{"formula": "Cd5STe4", "sg": "#82", "case": "under +1.12% shear between [001] and [110]", "xc": "Stillinger-Weber (force field)", "lowest optical phonon at the zone centre (negative if imaginary) [cm⁻¹]": 73.60}